First-principles data

formula; case; method; remark; VBM depth below vacuum [eV]
Bi6 S1 Se2 Te6; atomically thin sheet; HSE06; doubtful; 5.80